First-principles data

1. famatinite Cu3SbS4 in I-42m: PBEsol formation enthalpy -0.27 eV per atom; vs experimental value: formation enthalpy = -200 kJ/mol (298 K, EMF)
2. BiCuHfS4 in Imma: PET-OMAD-S (machine-learned potential) formation enthalpy -0.87 eV per atom
3. RhLi2Ga in P4/mmm: PBEsol formation enthalpy -0.39 eV per atom
4. TiIrCu4 in F-43m: PBEsol formation enthalpy -0.17 eV per atom
5. WSi3O8 in Immm: r2SCAN+D3(BJ)-ATM formation enthalpy -2.50 eV per atom
6. KLi2P in Fm-3m: r2SCAN formation enthalpy -0.51 eV per atom
7. TaW3Ru2 in Cmmm: HSE06 (remark: doubtful: it includes the strain energy of another functional's geometry) formation enthalpy 0.04 eV per atom
8. BiPSe2I2 in Pm: PET-OMat-S+D3(BJ) (machine-learned potential) formation enthalpy -0.35 eV per atom
9. Zr4PdZn in P4/mmm: SOGGA formation enthalpy -0.35 eV per atom
10. In4As3Sb in P-4m2: r2SCAN formation enthalpy -0.34 eV per atom
11. CoCu in Amm2: OFR2 (remark: doubtful: it includes the strain energy of another functional's geometry) formation enthalpy 0.16 eV per atom
12. Mg2Nb2Zr in I4/mmm: PBEsol formation enthalpy 0.17 eV per atom